Computed values

rutile-type TiO2 with 1 Al and 1 V substituted on the Ti sublattice per 16-formula-unit cell, energetically preferred among the configurations studied, no residual stress, space group No. 8 (Cm), a ≤ b (ideal rutile host axes), monodomain at 0 K with strain held fixed / PBEsol (remark: the same calculation in r2SCAN+rVV10 missed its lab check; the cell is polar, so this may be a frozen ferroelectric's response; undoped rutile TiO2 comes out much too soft) / permittivity between fields of ±1 MV/cm (along c): 220 / polarization induced by 1 MV/cm (along c, in the stiffer sense): 17.80 μC/cm² / energy density stored at 1 MV/cm (along c, in the stiffer sense): 7.21 J/cm³ / polarization induced by 1 MV/cm (along c, in the softer sense): 20.97 μC/cm² / energy density stored at 1 MV/cm (along c, in the softer sense): 8.74 J/cm³